Simulation summary

| Crystal | Space group | System | Functional | Result |
|---|---|---|---|---|
| Zr3In2Al | P4/mmm | (110) surface, 8.7 Å film | BEEF-vdW | density of states within about 0.2 eV of the Fermi level 1.038 states/eV per atom |
| CdHg$_2$Mg$_2$S$_4$Se | Imm2 | - | PBEsol | formation energy -0.66 eV per atom |